RbCl2 (space group I4/mmm) (+3% biaxial strain in the (110) plane) was studied in BEEF-vdW, where its theoretical direct band gap equals 2.961 eV.
Sn2Cu2Y (space group P4/nmm) ((001) in-plane biaxial strain of +2%, no out-of-plane cell relaxation) was studied in DFT (LDA) (remark: doubtful), where its D(E) averaged from about 0.2 eV below to about 0.2 eV above EF equals 0.336 states/eV per atom.
Cd2Sn4S3Te3 (space group P3m1) was studied in DFT-PBEsol, where its ΔHf equals -0.35 eV per atom.
PbMnSb2O8 (space group Cmmm) (in the unit cell of MnSnSb2O8) was studied in DFT-r2SCAN, where its D(E) averaged from about 0.4 eV below to about 0.4 eV above EF equals 0.163 states/eV per atom, its spin polarisation of the electronic states near the Fermi level equals 70.09 %, its Hill shear modulus equals 63.71 GPa, its Hill-averaged Young's modulus equals 173.4 GPa, its maximum site-projected spin moment equals 4.054 Bohr magnetons and its Hill-averaged Poisson ratio equals 0.361.
Within DFT (LDA), C5H10N10O2 (space group P-1) (at 2 GPa) is found to have an effective mass of electrons of 4.82 m0.
Within DFT-PBEsol, IrCoNb2Si2 (space group P-4m2) is found to have a ΔHf of -0.70 eV per atom.
Within PET-OMat-S (machine-learned potential), Hg2Cd3MgTe6 (space group C2) is found to have a ΔHf of -0.43 eV per atom.
Within DFT-PBEsol, Mo3Ru5 (space group P4/mmm) (in the unit cell of W5Mo3) is found to have a D(E) averaged from about 0.2 eV below to about 0.2 eV above EF of 1.101 states/eV per atom, an elastic stiffness coefficient c11 of 209.9 GPa, an elastic stiffness coefficient c12 of 244.6 GPa, an elastic stiffness coefficient c13 of 156.6 GPa, an elastic stiffness coefficient c33 of 182.6 GPa and an elastic stiffness coefficient c44 of 67.62 GPa.
Within DFT-r2SCAN, CaB2Se4 (space group Cccm) is found to have a theoretical Eg of 1.75 eV.
Within rVV10, C9H5N (space group P-1) (P = 2 GPa) is found to have a theoretical Eg of 2.70 eV.
Within SevenNet-l3i5 (machine-learned potential), BiCrS2 (space group C2/m) is found to have a bulk modulus K of 69 GPa.
Al5IrPdSr (space group Imm2) was studied in PET-OMat-S (machine-learned potential) (remark: without LO-TO splitting), where its maximum zone-center phonon frequency (no LO-TO splitting) equals 429 1/cm.